Simulation summary

OsAu5 in Cmmm | DFT-PBEsol | lowest zone-center optical phonon frequency (negative if imaginary): 76.78 cm⁻¹
Ge3C in P63mc | DFT-PBEsol | lowest zone-center optical phonon frequency (negative if imaginary): 50.34 cm⁻¹ | phonon-limited in-plane resistivity ρab at room temperature: 44.30 μΩ·cm | e-ph resistivity at room temperature (I ∥ c): 160.4 μΩ·cm | electron-phonon coupling strength λ: 0.466 | mean free path le of conduction electrons at room temperature: 5.719 nm
Sr2CuInO3Se in P4/nmm, at the lattice parameters of Sr2CuInO3S | hybrid DFT (HSE06) | lowest zone-center optical phonon frequency (negative if imaginary): -57.97 cm⁻¹
Ag2CdSiS4 in Pmn21 | hybrid DFT (HSE06) | lowest zone-center optical phonon frequency (negative if imaginary): 35.09 cm⁻¹
Sc2ZrN2 in R-3m | r²SCAN+D3(BJ) | lowest zone-center optical phonon frequency (negative if imaginary): 155.4 cm⁻¹
Mg2ZrO4 in Pbam | DFT (r2SCAN) | lowest zone-center optical phonon frequency (negative if imaginary): 46.89 cm⁻¹
CaGe in Cmcm, -3% biaxial strain in the (001) plane | hybrid DFT (HSE06) | lowest zone-center optical phonon frequency (negative if imaginary): 101.9 cm⁻¹
LaNiAgGa in R3m, at the lattice parameters of LaNiCuGa | hybrid DFT (HSE06) | lowest zone-center optical phonon frequency (negative if imaginary): 96.49 cm⁻¹